Computed values

According to HSE06 with spin-orbit coupling where it matters, over all directions, ZnGaAsS [R3m, no. 160] has an electron effective mass of 0.15 electron masses. According to phonons alone in r2SCAN, at 300 K, Ni3BeSi4 [R-3m, no. 166] has a mean free path of electrons at 300 K in r2SCAN of 23.0 nm.